Calculated properties

Calculations on C₁₁H₁₁N₉O₃ (space group No. 2) with r²SCAN+rVV10 yield an energy above hull of 229 meV/atom, a cohesive energy of 4.94 eV/atom and a density of 1.70 g/cm³.
With r²SCAN+rVV10, we obtain for C₁₂H₉ClN₂O₄S (space group No. 9) an energy above hull of 394 meV/atom, a cohesive energy of 4.95 eV/atom and a density of 1.70 g/cm³.
Calculations on FrCoCl3 (space group P63/mmc) with HSE06 yield a sizes of the largest moments within atomic spheres (Co) of 2.68 μB.
With r²SCAN+U shifted to the HSE06 gap, we obtain for NiInB₂O₆ (space group No. 2) a calculated onset above band gap of 0.08 eV, an onset of direct absorption at 10 per μm of 2.39 eV, a direct absorption at 589 nm of 0.44 per μm and an efficiency of an ideal solar cell 0.5 μm thick by direct absorption of 18.8 %.
With r²SCAN+rVV10, we obtain for RhSrSb (space group No. 14) a formation energy of -0.86 eV per atom.
With r²SCAN, we obtain for Ni₆CoFe (space group No. 123) a plasma frequency of 6.50 eV, a rms Fermi velocity of 4.46 ×10⁵ m/s, a resistivity times mean free path of 7.81 ×10⁻¹⁶ Ω m², a lowest plasma frequency of 6.30 eV, a highest plasma frequency of 6.60 eV and a resistivity times mean free path along best axis of 7.57 ×10⁻¹⁶ Ω m².
Calculations on RuCoP (space group No. 62) with HSE06 yield a calculated band gap of 0.00 eV.
With r²SCAN, we obtain for AuTiZr₂N (space group No. 123) an elastic constant (C11) of 324 GPa, an elastic constant (C12) of 92.3 GPa, an elastic constant (C13) of 95.3 GPa, an elastic constant (C33) of 348 GPa, an elastic constant (C44) of 74.4 GPa and an elastic constant (C66) of 75.6 GPa.
Calculations on ZnPt₄Fe₃ (space group No. 47) with r²SCAN yield a states at Fermi level with spin-orbit coupling of 0.48 per eV per atom and a cohesive energy with spin-orbit coupling of 4.85 eV/atom.
With r²SCAN+rVV10, we obtain for Ca₂Rb₃Cl₇ (space group No. 139) a volume of 31.5 Å³ per atom.
As measured, Li2B4O7 (I41cd) has a refractive index of 1.605 (diomignite, at 589 nm, in the basal plane) and a refractive index of 1.5729 (single crystal, at 365.015 nm, along c, 298 K). Calculations on LTB (space group No. 110) with r²SCAN shifted to the HSE06 gap yield a refractive index at 589 nm (across c) of 1.60 and a refractive index at 589 nm (along c) of 1.55.
With r²SCAN, we obtain for SnZnAu₅ (space group No. 123) a formation energy of -0.01 eV per atom.
With r²SCAN+U, we obtain for Rb4TlNi3F12 (space group Im-3m) a mean Bader charge (Rb) of 0.90 e, a mean Bader charge (Tl) of 1.39 e, a mean Bader charge (Ni) of 1.49 e and a mean Bader charge (F) of -0.79 e.
Calculations on YbMnF5 (space group C2/c) with HSE06 yield a calculated least direct gap of 2.32 eV.
With r²SCAN+rVV10, we obtain for C₁₂H₁₂BrPS (space group No. 2) a field gradient Vzz (Br) of 75.6 ×10²¹ V/m², a field gradient's asymmetry (Br) of 0.11, a quadrupole coupling size (Br) of 564 MHz and a highest NQR line (Br) of 283 MHz.
With r²SCAN, we obtain for HoSO₅H (space group No. 14) a hole mass (at 10° from a) of 6.0 m_e, a hole mass (along b) of 7.0 m_e and a hole mass (at 10° from the normal to the ab plane) of 13 m_e.